Calculated properties

hybrid DFT (HSE06) gives the (010) surface of SrHOBr (C2/m) (6.4 Å film) a surface energy per unit area of 0.40 J m⁻².
PBEsol+SOC predicts that the (100) surface of Hf2Co2Au (P4/mbm) (3.5 Å film) (remark: doubtful: it includes the strain energy of another functional's geometry) has a surface energy per unit area of 2.18 J m⁻².